Within PBE0-D3(BJ)//ωB97X-D3(BJ), the removal of one bromine atom from an isolated SiHClBr₂ molecule to leave SiHClBr (remark: not checked against measurements) is found to have a bond dissociation energy (BDE) at 0 K of 3.85 eV.
the gas-phase dissociation C2H3F → CHF=CH + H (parent molecule: fluoroethylene) was studied in CCSD(T)//ωB97X-D3(BJ) (remark: not checked against measurements), where its bond dissociation energy (BDE) at 0 K equals 4.90 eV.
Within ωB97M-V//ωB97X-D3(BJ), the gas-phase dissociation ZnCl(dmae) → ZnCl + dmae (dmae: 2-dimethylaminoethoxo) (remark: not checked against measurements) is found to have a bond dissociation energy (BDE) at 0 K of 4.23 eV.
Within r2SCAN-D4//ωB97X-D3(BJ), the loss of H₂O from NbF₅(OH₂) to give NbF₅ in the gas phase (remark: not checked against measurements) is found to have a bond dissociation energy (BDE) at 0 K of 0.79 eV.
Within ωB97M-V//ωB97X-D3(BJ), the gas-phase dissociation Si(SiMe3)F2 → Si(SiMe3)F + F (remark: not checked against measurements) is found to have a bond dissociation energy (BDE) at 0 K of 5.47 eV.
Within PBE0-D3(BJ)//ωB97X-D3(BJ), the gas-phase dissociation Hdmae → CH2NMe2 + CH2OH (parent molecule: 2-dimethylaminoethanol) (remark: not checked against measurements) is found to have a bond dissociation energy (BDE) at 0 K of 3.21 eV.
Within r2SCAN-D4//ωB97X-D3(BJ), the gas-phase dissociation SiMe3(NiPr2) → SiMe3 + NiPr2 (remark: not checked against measurements) is found to have a bond dissociation energy (BDE) at 0 K of 3.54 eV.
Within CCSD(T)//ωB97X-D3(BJ), the loss of CO from MoCl(CO)₃ to give MoCl(CO)₂ in the gas phase (remark: not checked against measurements; a ground state's spin is unsure) is found to have a bond dissociation energy (BDE) at 0 K of 1.85 eV.